Calculated properties

According to r2SCAN, an O vacancy with added F near the interface of amorphous HfO2 on amorphous InGaZn4O7 (1.8 Å into the amorphous HfO2 from interface 1) (remark: one site in one model; the defect moves or rebonds away from this site; a lower structure may be missing; not checked against measurements) has a binding energy of F relative to interstitial F at 4.1 Å into the amorphous HfO2, positive for bound, EF at the a-InGaZn4O7 VBM of 0.13 eV.